| Crystal | Space group | Case | Method | Result |
|---|---|---|---|---|
| NbIrIn | P-62m | - | PBEsol | elastic modulus C33 323.8 GPa; elastic modulus C44 88.03 GPa; VRH Poisson's ratio 0.308; polycrystalline longitudinal sound velocity 5.029 km/s; speed of sound (shear waves, polycrystal) 2.650 km/s; Debye temperature from elastic wave velocities 343.8 K |
| MnFe3B4 | Pmm2 | - | PBEsol | a-axis lattice constant 2.865 angstrom; unit-cell parameter b 2.938 angstrom; unit-cell parameter c 7.428 angstrom |
| TaTi3Si2Ge2 | Pmm2 | Mo on the Ta site, 1/4 substitution | rev-vdW-DF2 | DOS within ~0.4 eV of E_F 0.582 states/eV per atom |
| rutile-type RuO2 | - | P on the Ru site, 25% P-doped | SOGGA | DOS within ~0.4 eV of E_F 0.347 states/eV per atom |